Calculated properties

Calculations on ordered Mg0.5Zn0.5Se (I-42d, no. 122) with r²SCAN yield a volume per atom of 24.5 Å^3/atom.
Calculations on TaVGa (Cmcm, no. 63) with r²SCAN yield a volume per atom of 15.2 Å^3/atom.